Simulation summary

According to HSE06 hybrid DFT, picotpaulite (Fe₂TlS₃) has a calculated band gap of 2.28 eV.
At the r2SCAN meta-GGA level, Mn₃Si (Fm3̄m) shows a calculated band gap of 0.00 eV. Experiment gives it a band gap of 0 eV (metallic, no gap).
According to an optimally tuned hybrid with spin-orbit coupling, Pb3TiO5 (P1) has a calculated band gap of 3.66 eV.
At the r2SCAN meta-GGA level, AuNaS (Fddd) shows a calculated band gap of 2.26 eV.
At the HSE06 hybrid DFT level, AuAsTe (Pca21) shows a calculated band gap of 0.64 eV.
According to r2SCAN+rVV10, FeTeI (I2₁2₁2₁) has a calculated band gap of 0.24 eV.
According to DFT (PBE), LuGdO₃ (Pnma) has a calculated band gap of 2.98 eV.
At the r2SCAN meta-GGA level, Ta2Fe (I4/mcm) (no spin) shows a calculated band gap of 0.00 eV.